First-principles data

At the PBEsol level, HfTi2MoC2N2 (P1) shows a formation energy per atom of -1.14 eV atom⁻¹. According to LDA, CO2 (P42/mnm) (remark: doubtful: it includes the strain energy of another functional's geometry) has a formation energy per atom of -1.41 eV atom⁻¹. At the LDA level, Mg7Tl (P-6m2) shows a formation energy per atom of -0.04 eV atom⁻¹. At the vdW-DF2 level, AuAg2Sn4 (C2/m) (remark: doubtful: it includes the strain energy of another functional's geometry) shows a formation energy per atom of 0.21 eV atom⁻¹. At the MS-B86bl level, NbV2C (Cmcm) (remark: doubtful: it includes the strain energy of another functional's geometry) shows a formation energy per atom of -0.40 eV atom⁻¹. According to PBEsol, BeZn2SeTe2 (Imm2) has a formation energy per atom of -0.45 eV atom⁻¹. According to PBEsol, Zr2AuZn3 (R-3m) has a formation energy per atom of -0.36 eV atom⁻¹. At the SevenNet-l3i5 (machine-learned potential) level, CrP2 (P-6m2) shows a formation energy per atom of -0.36 eV atom⁻¹. At the BLYP level, LiMgPtSb (F-43m) shows a formation energy per atom of -0.61 eV atom⁻¹. At the OFR2 level, CaNi3CuB (P6/mmm) shows a formation energy per atom of -0.35 eV atom⁻¹. According to RPA@PBEsol, VCo (P4/nmm) (remark: doubtful: it includes the strain energy of another functional's geometry) has a formation energy per atom of -0.11 eV atom⁻¹. According to r2SCAN+rVV10, Al3Te2Se2 (C2/m) has a formation energy per atom of -0.57 eV atom⁻¹. According to PBEsol, TiCuPt3Al (Amm2) has a formation energy per atom of -0.71 eV atom⁻¹. At the PET-OMat-S (machine-learned potential) level, WNb5Al2 (P-4m2) shows a formation energy per atom of -0.16 eV atom⁻¹. According to LDA, Na2MgHgF6 (R3) (remark: doubtful: it includes the strain energy of another functional's geometry) has a formation energy per atom of -2.88 eV atom⁻¹. According to SevenNet-l3i5 (machine-learned potential), RuIrNi4Si6 (Pmm2) has a formation energy per atom of -0.49 eV atom⁻¹. According to LDA, Sc5Ni (C2/m) has a formation energy per atom of -0.13 eV atom⁻¹. At the vdW-DF2 level, Zr2Ru3NiSi2Ge (Amm2) (remark: doubtful: it includes the strain energy of another functional's geometry) shows a formation energy per atom of -0.37 eV atom⁻¹. At the r2SCAN-L level, Zr4CoPt3Ge4 (Pm) (remark: doubtful: it includes the strain energy of another functional's geometry) shows a formation energy per atom of -0.87 eV atom⁻¹. At the PBEsol level, PuSb (Fm-3m) shows a formation energy per atom of -0.71 eV atom⁻¹. Measurements on it find a formation enthalpy of -150 kJ/mol (298 K). At the MACE-MPA-0 (machine-learned potential) level, Mg3Sn3S2Te4 (P4mm) shows a formation energy per atom of -0.59 eV atom⁻¹. At the r2SCAN level, LaCdPb (P63mc) shows a formation energy per atom of -0.55 eV atom⁻¹. According to PBEsol, Cu2HgSiS2TeSe (P1) has a formation energy per atom of -0.29 eV atom⁻¹. According to r2SCAN+D3(BJ), K2SiH6 (Fm-3m) has a formation energy per atom of -0.28 eV atom⁻¹.